Computed values

We ran PBEsol on RuO2 in P42/mnm (rutile-type structure, in shear on (110) along [001], other stresses relaxed) (remark: past the peak, where the crystal may have given way; past the first instability in r2SCAN) and found that its true shear stress (at 28.4% shear strain) is 26.6 GPa.